First-principles data

[r2SCAN] tetragonal Ca2MgPt4Ge3 (space group P-4m2): magnitude of CQ(Mg) = 0.341 MHz, highest Mg NQR frequency = 0.102 MHz
[r2SCAN] trigonal CaAu2Zn2In (space group P-3m1): magnitude of CQ(Zn) = 22.0 MHz, highest Zn NQR frequency = 6.59 MHz